According to HSEsol, Mg on Si's site next to Mg on Si's site in α-quartz SiO2 (P3221) (in its lowest form at each charge) (remark: the supercell may bias an open shell's anisotropy; depends on the cell's size; not checked against measurements) has a lowest of the three principal elastic dipole components, charge -1, Fermi level pinned to the VBM (positive = lattice dilation) of -2.8 eV, an elastic dipole tensor, middle principal component, q = -1, EF at VBM, positive if the defect expands the lattice of 6.9 eV and an elastic dipole tensor, max. principal value (q = -1, EF at VBM, > 0 for expansion) of 13.9 eV.
According to r²SCAN, zirconium on the tungsten site in W2N (ditungsten nitride) (I41/amd, tetragonal) has a Bader charge on Zr of 1.59 e, a μ(Zr) of 0 μB, a trace of the relaxation volume tensor of 4.8 Å^3 and a nearest Zr–N separation of 2.20 Å.
According to HSE, Cu on La's site in hexagonal La2O3 (P-3m1) (remark: this method missed its lab check on levels) has a zero-phonon line for electron capture in charge state -1 of 2.76 eV, a reorganisation energy λ for electron capture by a centre of charge -1 of 2.14 eV, an average phonon energy for electron capture in charge state -1 of 42 meV, a lower-bound Huang-Rhys factor for capture of an electron by the defect with charge -1 of 50.6 and a classical ΔEb for nonradiative electron capture at charge -1 of 0.04 eV.
According to PBEsol on HSE06 geometries, scandium on the zirconium site next to yttrium on the zirconium site in monoclinic zirconium dioxide (charge -1, spin 1/2, about C1 symmetry, nucleus: Zr with 7 O at 2.06 to 2.19 Å, 2.18 Å from the atom with the most spin) (remark: this charge is never the stable one) has a quadrupole interaction constant eQV_zz/h for zirconium-91 of -21.7 MHz and an atomic spin population (Voronoi partitioning) of -0.013 electrons.
According to r²SCAN+rVV10//rev-vdW-DF2, N(CH3)3(ads) → CH3N(CH2)CH3(ads) + H(ads) on Al-terminated D023-ZrAl3(110) (remark: not checked against measurements) has a reaction energy E_rxn, non-interacting separate adsorbates of -0.20 eV.
At the rev-vdW-DF2 level, freestanding monolayer h-BN with Zr substituted at the B site (remark: depends on the cell's size; not checked against measurements) shows a formation energy when neutral, from hcp Zr and α-B of 4.15 eV.
At the r²SCAN ΔSCF on r²SCAN+rVV10 geometries level, a C atom (in C4H13N2Si; bonded to 3 H and N; one of 4 alike) of the adsorbed product of the step O-H* + SiH(NMe2)3 → O-SiH(NMe2)2* + HNMe2 on hydroxylated α-Al2O3(0001) (5.1 terminal OH/nm², 5.1 bridging OH/nm²) (coverage 0.73 × 10¹⁴ cm⁻²) (remark: its lab check passed, but had no case like this; the product may have lower forms) shows a BE(C 1s) relative to E_vac of the surface prior to adsorption (single-line experimental calibration) of 290.70 eV.
At the HISS level, a Si dangling bond (backed by three Si) near the interface of HfO2 on Si(001) (0.7 Å into the Si from interface 2, the lower (001) face of Si against HfO2, total charge 0, reaction: Si-H + H2O → Si-OH + H2) (remark: one path at one site in one model; an end point may not be fully relaxed; the path dips below its end; not checked against measurements) shows an energy difference between final and initial states, E_f − Ei of -0.77 eV.
At the r²SCAN level, the recoil ejection of N from the surface of bare β-Si3N4(10-10) (PKA: N with 3 N–Si bonds to the surface, depth from topmost atom: 0.02 Å, direction: outward normal, cell: 1.32 nm², temperature: 0 K) (remark: on a coarse k-mesh that may miss the band edges) shows a calculated Eg (slab, before recoil) of 1.90 eV.
At the GGA-PBEsol level, (Sr,Ta)-codoped Hf0.5Zr0.5O2 in the non-polar Pbcn phase, with Sr on 6.25% and Ta on 12.5% of cation sites (fully relaxed, single Hf13Zr13Ta4Sr2O64 SQS) (remark: not checked against measurements) shows a total energy relative to the ferroelectric orthorhombic phase (Pca21) of 41.5 meV per formula unit.
At the binary-encounter-Bethe (BEB) theory on G0W0 levels//ωB97X-D3(BJ) level, gaseous Mg(SMe)2 (name: bis(methanethiolato)magnesium) (remark: this method missed its lab check) shows a maximum total electron ionization cross section σ_max of 18.0 Å².
At the rev-vdW-DF2 level, an ordered monolayer of the phosphonic acid C6H7O3P (R-PO(OH)2 → RPO3* + H2, R = phenyl) on bare Ni(111) substrate (grafting density 4.81 molecules/nm², 2 per simulation cell) (remark: not checked against measurements; uncertain by about 0.2 μB) shows an adsorption-induced change in the spin magnetic moment of the ferromagnetic slab of 0.8 μB per molecule.
At the HISS level, a Ga vacancy near the interface between HfO2 and GaN(0001) (3.5 Å into GaN from interface 1, Ga-face (0001) GaN against HfO2, site bonded to 4 N, EF at the GaN VBM, μ_Ga from α-Ga) (remark: one site in one model; a hybrid's energy for a metal is a doubtful reference; not checked against measurements) shows a formation energy (q = -1) of 9.00 eV, a formation energy (q = -2) of 11.02 eV and a formation energy (q = -3) of 13.52 eV.
According to r²SCAN, sulfur interfacial diffusion at the coincidence-lattice interface of Ru(0001) against Ti-terminated TiN(111) (surface cell ratio 16:13, misorientation 13.9°, ε1 = 0.3% and ε2 = 0.3% in TiN) (remark: this method missed its lab check; an idealized interface) has a total activation energy for diffusion along [2-1-10] of 3.02 eV, a total activation energy for diffusion along [01-10] of 3.02 eV, a change in diffusion activation energy from bulk to boundary (direction of lowest activation energy) of 0.03 eV and an activation energy in the easiest direction minus the bulk value, plus the segregation energy of -1.85 eV.
At the r²SCAN level, gold on the zinc site in zincblende zinc(II) selenide (total magnetization (μB): 1 for q = 0, 0 for q = -1) (remark: this method missed its lab check) shows a (-/0) level relative to the valence band maximum of 0.51 eV and a (-/0) level's depth below the conduction band minimum of 1.36 eV. Measurements on ZnSe (F-43m) find a defect level above the valence band of 550 meV (for Au, acceptor) and a defect level above the valence band of 550 meV, or 0.55 eV (for Au, acceptor, approximate value, unstrained ZnSe).
According to HSE06-D3(BJ)//r²SCAN+rVV10, the reaction Si-H* + SiH3(NiPr2) → Si-SiH3* + HNiPr2 (ligand exchange on a hydrogen-ended surface) on Si(110) with each top-layer Si atom bearing one H (in-plane supercell area 1.25 nm²) (remark: not checked against measurements) has a forward reaction barrier from the adsorbed state of 0.99 eV, a ΔETS with reactants at infinite separation as reference of 0.44 eV, an Eb,rev referenced to the adsorbed products of 0.91 eV and an energetic span of the reaction path, desorption included (largest rise from any state to a later one) of 0.99 eV.